{"compound": "carbon", "space_group": "Fd-3m", "system": "Ru_C, charge +1, spin 1/2, about D2d symmetry, nucleus: Ru with 12 C at 1.82 to 2.58 Å, part of the defect and with the most spin", "method": "HSE06", "remark": "transition-metal guests' couplings missed their lab check; the orbital term is left out, and may be large", "weakest principal component of the ruthenium-101 hyperfine interaction [MHz]": -30.7, "intermediate-magnitude principal value of the ¹⁰¹Ru hyperfine tensor [MHz]": 71.1, "largest-magnitude principal value of the ¹⁰¹Ru hyperfine tensor [MHz]": 71.1, "A_iso core-polarization term for ¹⁰¹Ru [MHz]": 19.6}